Computed values

Formula  Symmetry  System  Method  Remark  Result
WSi2  I4/mmm  free-standing 0.78 nm thick (001) film, 6 atomic layers, both faces Si-terminated and cut 1.29 Å above the next W layer  RPBE on rescaled r2SCAN geometries  -  density of states at the Fermi level 0.724 states/(eV atom)
clean (100)-oriented TiN surface  -  O atom (in C8H10O2Ru; bonded to C, and to Ti of the surface; O-C 1.20 Å, O-surface Ti 2.22 Å) of the adsorbed product of the step Ru(dmbd)(CO)3 → Ru(dmbd)(CO)2* + CO* (dmbd = 2,3-dimethylbutadiene), coverage 0.86 per nm²  r2SCAN ΔSCF on r2SCAN+rVV10 geometries  its lab check passed, but had no case like this; the product may have lower forms  O 1s core-level binding energy relative to EF (calibrated against one experimental peak) 532.37 eV